Calculated properties

With r²SCAN+rVV10, we obtain for a free-standing (011) film of 8 cation layers cut from polar orthorhombic (Pca21) HfO2 (polar axis c, 1×2 cell, with 1 × (OH⁻ added on the positive face and H⁺ added on the negative face) per 74 Å² cell) (remark: not checked against measurements; includes the effect of the field from its faces' net charge; rough, as the bare film leaves this phase) a total-energy change per pair of compensating surface charges, relative to the bare film, with H₂O consumed (negative if favored) of -0.098 eV.
Calculations on a free-standing (001) film of 6 cation layers cut from polar orthorhombic (Pca21) ZrO2 (polar axis c, with 1 × (OH⁻ added on the positive face and H⁺ added on the negative face) per 27 Å² cell) with LDA on r²SCAN+rVV10 geometries (remark: not checked against measurements; rough, as the bare film leaves this phase) yield a total-energy change per pair of compensating surface charges, relative to the bare film, with H₂O consumed (negative if favored) of -2.248 eV.